First-principles data

Meep, on r2SCAN+U with the gap of HSE06 gives triclinic Cu₆Mn₉O₂₀ (space group P1̄) (gap: HSE06, wavelength: 248, period: 100, width: 30, height: 150) a wire-grid extinction ratio at 248 nm of 28.5 dB and a wire-grid transmittance at 248 nm of 46 %. Meep, on r2SCAN gives tetragonal NaMgBi₂ (space group I4/mmm) a wire-grid extinction ratio at 248 nm of 21.9 dB and a wire-grid transmittance at 248 nm of 48 %. Meep, on r2SCAN+rVV10 gives ScGeTe4 (space group Cmc21) a wire-grid extinction ratio at 248 nm of 29.1 dB and a wire-grid transmittance at 248 nm of 47 %. Meep, on PBEsol predicts that orthorhombic La₃Sb₂Te (space group Immm) (gap: HSE06, wavelength: 248, period: 100, width: 30, height: 150) has a wire-grid extinction ratio at 248 nm of 33.8 dB and a wire-grid transmittance at 248 nm of 45 %. Meep, on r2SCAN+U with the gap of HSE06 predicts that monoclinic FeIn₃Ti₂O₁₀ (space group P2₁) has a wire-grid extinction ratio at 248 nm of 25.1 dB and a wire-grid transmittance at 248 nm of 46 %. Meep, on r2SCAN gives orthorhombic HfZnAl₂ (space group Cmcm) a wire-grid extinction ratio at 248 nm of 28.6 dB and a wire-grid transmittance at 248 nm of 55 %. Meep, on r2SCAN predicts that Fe4GeAs3 (space group Pm) has a wire-grid extinction ratio at 248 nm of 33.5 dB and a wire-grid transmittance at 248 nm of 47 %. Meep, on r2SCAN predicts that tetragonal GdScSi (space group I4/mmm) has a wire-grid extinction ratio at 248 nm of 28.7 dB and a wire-grid transmittance at 248 nm of 44 %.